Calculated properties

formula & symmetry & system & theory & density of states within about 0.4 eV of the Fermi energy [states/eV per atom] \\
\hline
TiTaNi2Al4 & Pmm2, No. 25 & - & SCAN+rVV10 & 0.644 \\
CaZn6Ge2 & P4/mmm & - & GGA-PBEsol & 0.260 \\
BaCaZn2Ga2 & P-3m1, No. 164 & neutral zinc vacancy, supercell of 24 atoms & GGA-PBEsol & 0.570 \\
Pd3Bi2S2 & I213, No. 199 & - & HISS & 0.188 \\